Ba2Si3O8 in P2_1/c | r²SCAN shifted to the HSE06 gap | index of refraction for b-polarized light (589 nm) 1.63 | refractive index n for 589 nm light polarised nearly normal to the b–c plane 1.63 | index of refraction at 589 nm for light polarized 3° from the c-axis 1.65; vs lab value: refractive index 1.62 (at 589 nm, least principal value)
LiTlCuF6 in P-31c | r²SCAN shifted to the HSE06 gap | ordinary-ray index of refraction at a wavelength of 589 nm 1.65 | refractive index for 589 nm light polarised parallel to the c-axis 1.66
Na2ZnSe2 in Ibam | r²SCAN shifted to the HSE06 gap | refractive index at 589 nm for light polarized along a 2.29 | index of refraction for b-polarized light (589 nm) 2.26 | refractive index for 589 nm light polarised parallel to the c-axis 2.37
Rb2Ag2ZrSeS3 in P1 | r²SCAN+rVV10 shifted to the HSE06 gap | index of refraction at 589 nm for light polarized 14° from the c-axis 2.29 | index of refraction at 20° to the a-axis for a wavelength of 589 nm 2.36 | n(589 nm) at 26° from the b axis 2.37
CsHgNiCl6 in C2 | r²SCAN+U+rVV10 shifted to the HSE06 gap | n(589 nm) at 46° from the b axis 1.46 | index of refraction at 43° to the a-axis for a wavelength of 589 nm 1.71 | index of refraction at 589 nm for light polarized 44° from the c-axis 1.90
RbGeSbO5 in Pna2_1 | r²SCAN shifted to the HSE06 gap | refractive index at 589 nm for light polarized along a 1.75 | index of refraction for b-polarized light (589 nm) 1.75 | refractive index for 589 nm light polarised parallel to the c-axis 1.74
NaCrP2Se6 in C2 | r²SCAN+rVV10 shifted to the HSE06 gap | refractive index n for 589 nm light polarised normal to (001) 2.75 | refractive index at 589 nm for light polarized along a 3.23 | index of refraction for b-polarized light (589 nm) 3.26
C10H6Cl3NO2S in P-1 | r²SCAN+rVV10 shifted to the HSE06 gap | n(589 nm) at 33° from the b axis 1.67 | index of refraction at 33° to the a-axis for a wavelength of 589 nm 2.25 | index of refraction at 589 nm for light polarized 16° from the c-axis 3.45
AgMoTeO6 in P-31c | r²SCAN shifted to the HSE06 gap | ordinary-ray index of refraction at a wavelength of 589 nm 3.37 | refractive index for 589 nm light polarised parallel to the c-axis 2.36
C12H6N2O2S2 in P2_1/c | r²SCAN+rVV10 shifted to the HSE06 gap | index of refraction for b-polarized light (589 nm) 1.84 | index of refraction at 589 nm for light polarized 11° from the c-axis 2.25 | index of refraction at 36° to the a-axis for a wavelength of 589 nm 2.44
C9H6FNO3S in P-1 | r²SCAN+rVV10 shifted to the HSE06 gap | n(589 nm) at 25° from the b axis 1.57 | index of refraction at 29° to the a-axis for a wavelength of 589 nm 1.87 | index of refraction at 589 nm for light polarized 29° from the c-axis 2.07
CsCrP2OS6 in C2 | r²SCAN+rVV10 shifted to the HSE06 gap | index of refraction at 589 nm for light polarized 29° from the c-axis 2.24 | index of refraction for b-polarized light (589 nm) 2.37 | index of refraction at 22° to the a-axis for a wavelength of 589 nm 2.74
YTa3Se6 in P6_322 | r²SCAN shifted to the HSE06 gap+SOC | ordinary-ray index of refraction at a wavelength of 589 nm 4.49 | refractive index for 589 nm light polarised parallel to the c-axis 3.46
AsF5 in P6_3/mmc | r²SCAN+rVV10 shifted to the HSE06 gap | ordinary-ray index of refraction at a wavelength of 589 nm 1.42 | refractive index for 589 nm light polarised parallel to the c-axis 1.43
Cs3K2TcO6 in C2/m | r²SCAN shifted to the HSE06 gap | index of refraction for b-polarized light (589 nm) 2.23 | index of refraction at 7° to the a-axis for a wavelength of 589 nm 2.24 | refractive index (589 nm, nearly ⊥ ab plane) 2.39
C12H8MnN6O5 in P-1 | r²SCAN+rVV10 shifted to the HSE06 gap | n(589 nm) at 34° from the b axis 1.61 | index of refraction at 589 nm for light polarized 51° from the c-axis 1.90 | index of refraction at 12° to the a-axis for a wavelength of 589 nm 1.95